Simulation summary

Task: estimate the rev-vdW-DF2//r2SCAN+rVV10 result for the reaction Al(dmae)* + F* + Hdmae(g) → Al(dmae)2* + HF(g) (dmae = 2-dimethylaminoethoxide) at a top Al atom (originally bonded to 5 F) on surface site with coordination number 5 on α-AlF3(01-12) (simulation cell with a 1.92 nm² cross-section parallel to the surface) (remark: not checked against measurements; a state may be metastable).
Answer: reaction energy of the ligand's uptake -0.26 eV

Task: estimate the RPBE//r2SCAN+rVV10 result for the reaction ZrI3* + F* + HI(g) → ZrI4* + HF(g) at a top Zr atom (originally bonded to 6 F) on non-crystalline ZrF4 (simulation cell with a 1.39 nm² cross-section parallel to the surface) (remark: not checked against measurements; one site of one small amorphous model).
Answer: reaction energy of the ligand's uptake -1.15 eV

Q: What does rev-vdW-DF2//r2SCAN+rVV10 give for the reaction Y(CH3)2* + F* + Al(CH3)3(g) → Y(CH3)3* + AlF(CH3)2(g) at the added Y atom (originally bonded to 6 F) on YF3(010) with one added YF3 unit (1.66 nm² cell) (remark: not checked against measurements)?
A: The reaction energy of the ligand's uptake is 1.06 eV.

Task: estimate the RPBE//r2SCAN+rVV10 result for the reaction ScBr2* + F* + HBr(g) → ScBr3* + HF(g) at a top Sc atom (originally bonded to 6 F) on ScF3 (100) facet at its site of sixfold coordination (simulation cell with a 1.62 nm² cross-section parallel to the surface) (remark: not checked against measurements; a state may be metastable).
Answer: reaction energy of the ligand's uptake 1.28 eV

Task: estimate the ωB97M-V//r2SCAN+rVV10 result for the reaction Zr(CF3COO)2* + CF3COOH(g) → Zr(CF3COO)3* + H* (on O) at a top Zr atom (originally bonded to 6 O) on ZrO2(-111) (monoclinic phase, bare surface) (simulation cell with a 1.33 nm² cross-section parallel to the surface) (remark: not checked against measurements; a state may be metastable).
Answer: reaction energy of the ligand's uptake -2.10 eV

Q: What does RPBE//r2SCAN+rVV10 give for the reaction Hf(Me2amd)2* + F* + H(Me2amd)(g) → Hf(Me2amd)3* + HF(g) (Me2amd = N,N'-dimethylacetamidinate) at a top Hf atom (originally bonded to 6 F) on HfF4(-111) (simulation cell with a 1.78 nm² cross-section parallel to the surface) (remark: not checked against measurements; a state may be metastable)?
A: The reaction energy of the ligand's uptake is 2.33 eV.